Simulation summary

According to PET-MAD-S 1.6 (machine-learned potential), V4Ru6ZnIn (I4/mmm) has a volume of 14 Å³/atom.

At the optB88-vdW level, lead tungstate (Cmcm, no. 63) shows an energy relative to the I41/a structure of 56.58 meV/atom.

According to HSE, LuAl2Si2 (P-3m1) (-0.8% biaxial strain in the (0001) plane) has a density of states within about 0.2 eV of the Fermi level of 0.266 states/eV per atom, an energy relative to the unstrained cell of 1.217 meV/atom and a mean in-plane stress, positive in tension of -1.281 GPa.

According to GGA-PBEsol, HfZr<sub>2</sub>MoN<sub>4</sub> (Pmmm, no. 47) has an elastic Debye temperature of 519.1 K.